Formula & Space group & Case & Theory & Density of states within about 0.4 eV of the Fermi level [states/eV per atom] \\
\hline
N8Nb5Ta3 & P-6m2 & carbon atom occupying a nitrogen lattice site (C_N) (site 1 of 4), doped with 4.17% carbon & BEEF-vdW & 0.227 \\
LaPt3Sn & P2 & Al substituting for Sn, 1 in 6 & r²SCAN & 0.404 \\